Computed values

1. orthorhombic Na₃Cs₃H₄F₂ (space group Amm2): SevenNet-l3i5 (machine-learned potential) (remark: doubtful: the cell and its end members may not have kept one structure) formation energy referenced to the I4/mmm phases of Cs₃H₂F and Na₃H₂F 136.2 meV atom⁻¹
2. Cs5NaH4F2 (space group Cmmm): SevenNet-l3i5 (machine-learned potential) (remark: doubtful: the cell and its end members may not have kept one structure) formation energy referenced to the I4/mmm phases of Cs₃H₂F and Na₃H₂F 70.06 meV atom⁻¹